Computed values

Task: estimate the DD-PBE0 on HSE06 geometries result for the C-Si pair (C_O–Si_Hf) in HZO in Pc (polar orthorhombic phase, Hf and Zr in alternate (001) planes, charge -1, spin 1/2, on the O site with 2 Hf and 2 Zr at a mean 2.19 Å, about C1 symmetry, nucleus: O with 2 Hf at 2.07 to 2.12 Å and 1 Zr at 2.14 Å, 4.39 Å from the atom with the most spin) (remark: this charge is never the stable one).
Answer: ¹⁷O isotropic hyperfine coupling constant -8.71 MHz, anisotropic part b of the ¹⁷O hyperfine interaction (A∥ = a_iso + 2b) -2.30 MHz, electric quadrupole interaction constant eQV_zz/h of O-17 1.67 MHz and Voronoi spin population of the atom 0.013 electrons

Q: What does B2GP-PLYP-D3(BJ)//ωB97X-D3(BJ) give for the gas-phase dissociative electron attachment e⁻ + SeH(NHtBu) → SeH⁻ + NHtBu (remark: not checked against measurements)?
A: The thermodynamic threshold (T = 0 K) is 0.15 eV.